{"compound": "SnGeSeS3", "space_group": "Pm", "method": "PBE+D3(BJ)", "E_f [eV atom⁻¹]": -0.39}
{"compound": "tr6-CaSi₂", "system": "Sn substitutional on Si (Sn_{Si}) (site 1 of 2), 1/16 substitution", "method": "r²SCAN", "substitution energy [eV]": 0.52}
{"compound": "hexagonal CoGe₂IrMn₂", "space_group": "P6̄m2", "system": "Ru substitutional on Ir (Ru_{Ir}), 1/6 substitution", "method": "PBEsol", "density of electronic states g(E) within roughly 0.4 eV on either side of the Fermi level [states/eV per atom]": 0.724, "spin polarization near the Fermi level [%]": -7.14, "net spin magnetic moment per cell [Bohr magnetons]": 36.51, "maximum atom-resolved spin moment [Bohr magnetons]": 2.766}
{"compound": "trigonal AlAsGaN", "space_group": "P3m1", "method": "PBEsol", "density of electronic states g(E) within roughly 0.4 eV on either side of the Fermi level [states/eV per atom]": 0.107}
{"compound": "tetragonal HgP₆Sn₃Zn₂", "space_group": "P4̄m2", "system": "Nb substitutional on Sn (Nb_{Sn}) (site 2 of 2), 1/6 substitution", "method": "HSE03", "remark": "doubtful: a missing or small moment may come from starting with too little spin, or none", "net spin magnetic moment per cell [Bohr magnetons]": 0.000, "maximum atom-resolved spin moment [Bohr magnetons]": 0.001}
{"compound": "orthorhombic AlAs₃GaIn", "space_group": "Imm2", "system": "neutral Al monovacancy (V_{Al}), 30-atom cell, chemical potentials of the pure elements", "method": "WC", "remark": "doubtful: it includes the strain energy of another functional's geometry", "energy of formation [eV]": 3.71}
{"compound": "rhombohedral ClNZr", "space_group": "R3̄m", "system": "neutral H at an interstitial site (Hᵢ), 24-site supercell", "method": "PBE+D3(BJ)", "largest displacement of a host atom [Å]": 0.135}
{"compound": "tetragonal ordered BeSe₀.₅S₀.₅", "space_group": "P4̄m2", "method": "PBE", "density [g/cc]": 3.369, "average distance from each atom to its closest neighbor [Å]": 2.158, "average distance d_avg from Se to the 4 nearest atoms [Å]": 2.219, "average distance d_avg from S to the 4 nearest atoms [Å]": 2.138}
{"compound": "tetragonal Cs₃NbO₈", "space_group": "I4̄2m", "system": "neutral Cs monovacancy (V_{Cs}) (8-fold site), 48-site supercell", "method": "r²SCAN", "net spin magnetic moment per cell [Bohr magnetons]": 1, "maximum atom-resolved spin moment [Bohr magnetons]": 0.071}
{"compound": "ordered In₀.₅Ga₀.₅S₀.₅Se₀.₅", "system": "Pb substitutional on In (Pb_{In}) in a sheet, 1/9 substitution", "method": "HSE06", "calculated widest band gap in the vicinity of the Fermi level [eV]": 1.351, "calculated occupied-unoccupied gap [eV]": 0.629, "maximum atom-resolved spin moment [Bohr magnetons]": 0.192}
{"compound": "rhombohedral HfIN", "space_group": "R3̄m", "system": "2D sheet, 2 ML", "method": "PBE", "calculated E_g^dir [eV]": 2.157}
{"compound": "orthorhombic CeO₆Th₂(0 0 1) surface", "space_group": "Immm", "system": "17.5-Å-thick slab", "method": "r²SCAN", "surface formation energy [J m⁻²]": 1.38}